amorphous In-Zn oxide (In:Zn = 1:2), O atom (bonded to 2 In and 2 Zn at 1.97 to 2.22 Å), defect-free, quenched sample 4; r²SCAN with semicore states (remark: such values missed their lab check; a learned potential made the glass); oxygen-17 quadrupolar coupling C_Q: -1.20 MHz